{"compound": "paramelaconite (Cu4O3)", "method": "r²SCAN", "averaged Cu self-IFC [N/m]": 199, "averaged O self-IFC [N/m]": 238}
{"compound": "orthorhombic AgScHfS4", "space_group": "Imma", "method": "r²SCAN", "averaged Ag self-IFC [N/m]": 58, "averaged Sc self-IFC [N/m]": 128, "averaged Hf self-IFC [N/m]": 165, "averaged S self-IFC [N/m]": 131}
{"compound": "BaCa2O3", "space_group": "P-3m1", "method": "r²SCAN", "averaged Ba self-IFC [N/m]": 110, "averaged Ca self-IFC [N/m]": 122, "averaged O self-IFC [N/m]": 92}
{"compound": "KLi2BO3", "space_group": "Pnma", "method": "r²SCAN", "averaged K self-IFC [N/m]": 41, "averaged Li self-IFC [N/m]": 93, "averaged B self-IFC [N/m]": 627, "averaged O self-IFC [N/m]": 297}
{"compound": "rhombohedral In2CrVO6", "space_group": "R3", "method": "r2SCAN+U", "averaged In self-IFC [N/m]": 258, "averaged Cr self-IFC [N/m]": 340, "averaged V self-IFC [N/m]": 293, "averaged O self-IFC [N/m]": 200}
{"compound": "BiSb3Se6", "space_group": "P21/m", "method": "r2SCAN+rVV10", "averaged Bi self-IFC [N/m]": 74, "averaged Sb self-IFC [N/m]": 94, "averaged Se self-IFC [N/m]": 78}
{"compound": "orthorhombic K5ThF9", "space_group": "Cmc21", "method": "r²SCAN", "averaged K self-IFC [N/m]": 48, "averaged Th self-IFC [N/m]": 380, "averaged F self-IFC [N/m]": 70}
{"compound": "tetragonal IrTaO4", "space_group": "I41md", "method": "r²SCAN", "averaged Ir self-IFC [N/m]": 552, "averaged Ta self-IFC [N/m]": 431, "averaged O self-IFC [N/m]": 267}
{"compound": "(C8H14N2)Br2", "space_group": "P-1", "method": "r2SCAN+rVV10", "averaged C self-IFC [N/m]": 795, "averaged H self-IFC [N/m]": 236, "averaged N self-IFC [N/m]": 931, "averaged Br self-IFC [N/m]": 35}
{"compound": "tetragonal In2GeS", "space_group": "I-42d", "method": "r2SCAN+rVV10", "averaged In self-IFC [N/m]": 119, "averaged Ge self-IFC [N/m]": 163, "averaged S self-IFC [N/m]": 97}
{"compound": "PuB6", "space_group": "Pm-3m", "method": "r²SCAN", "averaged Pu self-IFC [N/m]": 78, "averaged B self-IFC [N/m]": 367}
{"compound": "monoclinic Ba2MgReN4", "space_group": "P21/m", "method": "r²SCAN", "averaged Ba self-IFC [N/m]": 94, "averaged Mg self-IFC [N/m]": 140, "averaged Re self-IFC [N/m]": 731, "averaged N self-IFC [N/m]": 203}